Q: What does PET-OMat-S (machine-learned potential) give for a neutral vacant Ni site (Va_{Ni}) (11-fold site) in tetragonal TiNi5Si (P4/mmm, no. 123) (28-atom supercell, referenced to the pure elements)?
A: The formation energy is 1.8 eV.

Task: estimate the mBEEF result for the (110) surface of cubic AgAuSn (F-43m, no. 216) (film thickness 6.8 Å).
Answer: work function 4.6 eV